{"formula": "a-SiO2 with a surface OH coverage of 4.1 per nm²", "case": "reaction [C2H3O2]* + CoCp2 → C5H5* + [C2H3O2]Co(C5H5) (CoCp2 = bis(cyclopentadienyl)cobalt) at a full inhibitor layer of acetic acid (bound by AcOH + OH* → C2H3O2* + H2O; 3.4 per nm²), less one molecule per cell,, cell footprint 1.45 nm², gas pressure set to 10 Pa", "xc": "transition-state theory on optB88-vdW//r2SCAN+rVV10", "remark": "not checked against measurements; a higher saddle may lie on the way; from a constrained structure, not a true saddle; one patch of a glass that a learned potential made; the slab has a lower form; with estimated vibrations", "log₁₀ of the net reaction rate per surface site (s⁻¹) at 150 °C, side reactions ignored": -15.4, "log₁₀ of the net reaction rate per surface site (s⁻¹) at 250 °C, side reactions ignored": -12.7, "log₁₀ of the net reaction rate per surface site (s⁻¹) at 350 °C, side reactions ignored": -10.8}
{"formula": "single silver atom substituted into the rhodium lattice 1.2 Å beneath the (110) face", "xc": "rev-vdW-DF2", "remark": "this method missed its lab check on pure metals", "substitution energy E_sub (Ag on the Rh site, elemental solid reference states) [eV]": 0.82, "impurity segregation energy, E(this site) − E(same site type 5.2 Å deep) [eV]": -0.27}
{"formula": "Ru(0001), with a full layer of H in fcc hollows", "case": "C atom (in C9H24NO3Si, which has no bond to the surface; bonded to 2 H, N and C) of reacted (3-aminopropyl)triethoxysilane (turned into C9H24NO3Si (with H from the slab, with no bond to the surface)), coverage 0.63 per nm²", "xc": "r2SCAN on r2SCAN+rVV10 geometries", "remark": "other products may be lower", "net Bader charge of the carbon atom in the ground state [e]": 0.26}
{"formula": "amorphous Si3N4 with 4.3 NH2 and 4.3 NH per nm²", "case": "reaction [C2H3O2]* + Mo(MeCp)(CO)2(NO) → [C2H3O2]Mo(MeCp)(CO)(NO)* + CO (Mo(MeCp)(CO)2(NO) = dicarbonyl(methylcyclopentadienyl)(nitrosyl)molybdenum) at a full inhibitor layer of acetic acid (bound by AcOH + NH2* → C2H3O2* + NH3; 4.3 per nm²), 1.16 nm² cell", "xc": "HSE06-D3(BJ)//r2SCAN+rVV10", "remark": "not checked against measurements; an unconfirmed saddle; its edge-sharing tetrahedra may be unusually reactive; one patch of a glass that a learned potential made; the slab has a lower form", "transition-state energy referenced to the reactants at infinite separation [eV]": 1.17, "E_TS − E_IS, with the adsorbed state as initial state (IS) [eV]": 2.04}
{"formula": "Ge (Fd-3m) with Ga on 1.56% of the Ge sites (6.8×10²⁰ cm⁻³)", "case": "periodic array of neutral dopants, at the undoped r2SCAN lattice, conduction band edge taken at L", "xc": "DFT (r2SCAN)", "remark": "the same calculation in HSE06 missed its lab check", "SOC-induced change in optical effective mass (undoped host, rigid bands, same hole concentration) [%]": 14}
{"formula": "aqueous-phase silicon–nitrogen bond hydrolysis assisted by NH3 in silicon nitride modeled as the Si(OH)3-NH2 cluster", "case": "microsolvated by 3 extra waters, 1 mol/L etchant, associative route", "xc": "r2SCAN-D4/SMD//B3LYP-D4", "remark": "this method missed its lab check; ωB97M-V's Si-N barriers are far below those from measured etch rates", "Gibbs free energy barrier at 25 °C (largest rise from the reactants or any preceding minimum) [kJ mol⁻¹]": 34.6, "common logarithm of the transition-state theory (TST) rate per bond per second in 1 molar etchant at 25 °C": 6.7}
{"formula": "amorphous HfO2 with 6.7 F/nm²", "case": "ligand transfer F* + Zn(C2H5)2 → C2H5* + ZnF(C2H5), which hands C2H5 to a top Hf atom (originally bonded to 5 F and 1 O), A = 1.19 nm² per surface cell", "xc": "r2SCAN+rVV10", "remark": "one patch of a glass that a learned potential made; the surface is metastable, as it has a lower form", "change in zero-point energy from the adsorbed state to the transition state [eV]": -0.02, "zero-point contribution to the energy of the transition state above the separated reactants [eV]": -0.01, "zero-point energy correction to the pre-reaction adsorption energy [eV]": 0.02, "zero-point contribution to the reaction energy with reactants and products both at infinite separation [eV]": -0.01}
{"formula": "4H-SiC", "sg": "P63mc", "case": "Sr on C's site, on the 2a site with 4 Si neighbours at a mean 1.89 Å, in the growth that favours it most, with chemical potentials relative to the elements of -0.88 eV for Sr and -0.41 eV for C", "xc": "r2SCAN with HSE06 band edges", "remark": "an unsure finite-size correction; not converged with the cell's size; not checked against measurements", "formation energy E_f of the defect with charge +5 for a Fermi level at the top of the valence band [eV]": 5.82}
{"formula": "adlayer of CoCp on Co/Si-terminated CoSi2(110)", "case": "lateral cell area: 1.21 nm²", "xc": "rev-vdW-DF2", "Φ(θ = 3.3 nm⁻²) [eV]": 3.69, "adsorbate Bader charge, averaged over the adlayer, at 3.3 adsorbates/nm² [e]": -0.92}
{"formula": "one Re atom on free-standing monolayer h-BN with a single N vacancy", "case": "where it lands from below", "xc": "r2SCAN+rVV10", "remark": "this method missed its lab check", "height relative to the layer mid-plane (negative below) [Å]": -1.63}
{"formula": "the gas-phase reaction ScCp2(NHMe) → ScCp2 + NHMe", "xc": "ωB97M-V//PBE0-D3(BJ)", "remark": "not checked against measurements", "bond dissociation enthalpy, ΔH_298 [kJ mol⁻¹]": 351.6, "reaction free energy at 298 K and 1 bar [kJ mol⁻¹]": 292, "reaction free energy at 500 K and 1 bar [kJ mol⁻¹]": 253, "reaction free energy at 700 K and 1 bar [kJ mol⁻¹]": 214}
{"formula": "Si(100)-(2×1), with one Br on each dimer atom", "case": "etch step (*Si)SiBr3 → *SiBr + SiBr2(g) (SiBr2 leaving; once the site has reacted with 2 HBr), 1.18 nm² cell", "xc": "HSE06-D3(BJ)//r2SCAN+rVV10", "remark": "not checked against measurements; includes the strain of a crowded layer", "ΔE_rxn before desorption of the products [eV]": 0.25}
{"formula": "zinc blende GeSi", "case": "point defect Cr(i)", "xc": "hybrid DFT (HSE06)", "remark": "a lower state may be missing; this method missed its lab check", "highest stable defect charge state [e]": 1, "lowest stable charge state [e]": 0.00}
{"formula": "otherwise H-covered InN(0001)", "case": "reaction NH3(g) + CH3* → NH2* + CH4(g) (exchange with a surface group; the molecule's H atom bonds to the surface group's C atom, and the rest of the molecule stays on the surface) at a surface In atom, H on three top atoms in four, a neighbouring In bears H, 1.30 nm² cell", "xc": "r2SCAN+rVV10", "q_Bader of the reacting In atom at the TS [e]": 1.55, "q_Bader of the reacting C atom at the TS [e]": -0.41, "q_Bader of the reacting N atom at the TS [e]": -1.22, "q_Bader of the reacting H atom at the TS [e]": 0.35}
{"formula": "InP", "case": "point defect Ir(In), net spin moment: 1 μB for charge +1, 2 μB for charge 0", "xc": "hybrid DFT (HSE06)", "remark": "the spin is unsure; from an extrapolated curve; such barriers missed their lab check, and real ones can be far lower", "classical electron capture barrier at charge +1 from the configuration coordinate diagram [eV]": 0.31, "classical hole-capture energy barrier from the crossing of the configuration-coordinate curves, initial charge 0 [eV]": 0.39}
{"formula": "amorphous In-Ga-Zn oxide (In:Ga:Zn = 3:1:2)", "case": "In atom (bonded to 5 O; 3.82 Å from the defect) at an O vacancy holding one H (charge +1; as H on metal; the missing O was bonded to 3 In; nearest metals In at 2.0 Å, In at 2.0 Å, In at 2.2 Å, Ga at 3.5 Å and Zn at 3.7 Å)", "xc": "LAK on r2SCAN geometries", "remark": "such values missed their lab check, which had only other elements; a learned potential made the glass", "¹¹⁵In quadrupolar coupling constant C_Q [MHz]": 256}
{"formula": "CCCCC* dissociation into CCC* and C2* on the Al-terminated θ-CuAl2(001) surface", "xc": "r2SCAN+rVV10//rev-vdW-DF2", "remark": "not checked against measurements; the surface itself rearranges", "reaction energy with each species adsorbed separately [eV]": 0.62}
{"formula": "Sb2 cluster on freestanding monolayer MoS2 with one in 16 top S atoms missing", "case": "lowest-energy geometry found, no chemical reaction with the support", "xc": "rev-vdW-DF2", "remark": "the same calculation in r2SCAN+rVV10 missed its lab check; the flat form isn't level", "E_b = (E_slab + n E_atom − E_cluster/slab)/n [eV]": 2.48}
{"formula": "molecular O2 at an interstitial site in a-In-Ga-O (In:Ga atomic ratio 1:2)", "case": "void-adjacent site whose q = 0 configuration is triplet O2 with neither O metal-bound", "xc": "HSE06 (relaxed in HSE06)", "remark": "a learned potential made the glass; not checked against measurements, and a related check on crystals missed; one site in one model", "effective two-electron correlation energy (U_eff) [eV]": 0.34}
{"formula": "an O vacancy near the interface of amorphous Al2O3 on amorphous InGaZnO4", "case": "1.5 Å into the amorphous InGaZnO4 from interface 1, at a site bonded to 1 Ga + 2 In, Fermi level at the VBM of amorphous InGaZnO4, against O2 molecules", "xc": "hybrid DFT (HSE06)", "remark": "one site in one model; the carrier is trapped on other atoms nearby; not checked against measurements", "ΔH_f (q = +1) [eV]": 0.92, "ΔH_f (q = 0) [eV]": 3.46}
{"formula": "monoclinic As2Se3", "sg": "#12", "case": "point defect Ga(As), 4i Wyckoff site, 6 Se neighbours, mean distance 2.68 Å", "xc": "r2SCAN+rVV10 with HSE06 band edges", "remark": "a charge may not be stable; a further charge may be stable; a lower state may be missing; this method missed its lab check", "lowest stable charge state [e]": -2}
{"formula": "amorphous InGaZnO4 with a low mass density of 5.53 g cm⁻³", "case": "O atom (bonded to 2 Ga and 1 Zn at 1.87 to 1.94 Å), non-defective cell, melt-quench realization 4", "xc": "r2SCAN with semicore states", "remark": "such values missed their lab check; a learned potential made the glass", "¹⁷O quadrupole coupling constant (C_Q) [MHz]": 5.40}
{"formula": "Ge (Fd-3m) with Sb on 1.56% of the Ge sites (6.8×10²⁰ cm⁻³)", "case": "periodic array of neutral dopants, at the undoped r2SCAN lattice, no spin-orbit coupling, conduction band edge taken at L", "xc": "TASK on r2SCAN geometries", "remark": "not checked against measurements", "E_V(doped) − E_V(undoped) with the host cores aligned [eV]": -0.058, "Bloch character retained by the valence band edge [%]": 100, "projection of the VBM state onto Sb [%]": 2.2, "CBM energy of the doped crystal relative to the pristine CBM, after alignment at the host cores [eV]": -0.065, "unfolded spectral weight of the conduction band minimum [%]": 99, "Sb contribution to the conduction band minimum [%]": 2.6}
{"formula": "indium-doped Ga0.75Sc0.25N, hexagonal BN-like polymorph with planarity enforced, 4.17% cation-site doping", "case": "cell and ions relaxed to zero stress, single Ga34Sc12In2N48 SQS cell", "xc": "DFT (PBEsol)", "remark": "not checked against measurements", "E − E_wz [meV per formula unit]": 246.8}
{"formula": "second intermediate in the aqueous cleavage of the Ga-O bond of [Ga(OH)3-OSi(OH)3]⁻ (a cluster model of a silicate of Ga) by H3PO4", "case": "3 further explicit waters, etchant at 1 mol/L, a path on which the metal first binds the new group; at this point: with the bond whole and a new group other than water on the metal", "xc": "B3LYP-D4/C-PCM", "interatomic distance r(Ga-O) for the bond to the departing group [Å]": 2.155}
{"formula": "orthorhombic NiSi", "sg": "#62", "case": "interstitial Cu (Cu(i)) diffusion, lattice parameters b < a < c", "xc": "DFT (r2SCAN)", "remark": "not checked against measurements", "migration energy along [010] [eV]": 1.52, "migration barrier within the (100) plane [eV]": 1.63, "3D migration barrier [eV]": 1.71, "highest saddle-point energy along the Cu diffusion path relative to bulk Cu [eV]": 3.26, "energy of the true interstitial relative to the lowest-energy configuration, in which it occupies a host site [eV]": 0.27, "interstitial migration energy E_m along a path that never takes a substitutional site [eV]": 1.37}
{"formula": "the gas-phase dissociation AsH(SiH3) → As(SiH3) + H", "xc": "CCSD(T)//ωB97X-D3(BJ)", "remark": "not checked against measurements", "BDE at 0 K [eV]": 2.89}
{"formula": "a-In-Zn-O (cation ratio In:Zn = 1:1)", "case": "In atom (neighbours O at 2.09, 2.15, 2.20, 2.28 and 2.35 Å; H at 1.97 Å; nearest metal In at 3.36 Å; 1.97 Å from the defect) at an O vacancy holding one H (charge +1; as H on metal; the missing O was bonded to 4 In; nearest metals In at 2.1 Å, In at 2.1 Å, In at 2.4 Å, In at 2.5 Å and In at 3.6 Å)", "xc": "HSE06 on r2SCAN geometries", "remark": "such values missed their lab check, which had only other elements; a learned potential made the glass", "¹¹⁵In quadrupolar coupling constant C_Q [MHz]": 206, "EFG asymmetry parameter η": 0.76}
{"formula": "gas-phase dissociative electron attachment e⁻ + GaH3(NMe3) → GaH3⁻ + NMe3", "xc": "B2GP-PLYP-D3(BJ)//ωB97X-D3(BJ)", "remark": "not checked against measurements", "minimum energy thermochemically required for the reaction at 0 K [eV]": 0.92}
{"formula": "tetragonal WSi2", "sg": "#139", "case": "freestanding [110]-oriented nanowire, 0.48 nm in diameter,, 6 atoms per unit cell, composition W2Si4", "xc": "RPBE on rescaled r2SCAN geometries", "remark": "partly reconstructed from the ideal cut; run without spin, though it may be magnetic", "density of states at the Fermi level [states/(eV atom)]": 0.588}
{"formula": "cubic Au", "sg": "#225", "case": "freestanding 0.24 nm (111) film, 1 atom thick, at 300 K, current in the [10-1] direction", "xc": "PBEsol on rescaled r2SCAN geometries", "remark": "not checked against measurements", "ballistic conductance per unit width [G₀/nm]": 3.18, "area-specific ballistic conductance G_bal/A [×10¹⁵ S/m²]": 1.05, "bulk-normalized ballistic conductance per area": 1.14, "σ/σ_bulk (same constant τ)": 1.32}
{"formula": "amorphous InGaZnO_x (In/Ga/Zn molar ratio 2/1/1)", "case": "Zn atom (bonded to 4 O; 2.76 Å from the defect) at an O vacancy (charge 0; the missing O was bonded to 1 Ga and 2 Zn; nearest metals Ga at 1.6 Å, Zn at 1.6 Å, Zn at 2.8 Å, Zn at 3.0 Å and Zn at 3.3 Å)", "xc": "HSE06 on r2SCAN geometries", "remark": "such values missed their lab check; a learned potential made the glass", "⁶⁷Zn quadrupolar coupling constant C_Q [MHz]": 20.3}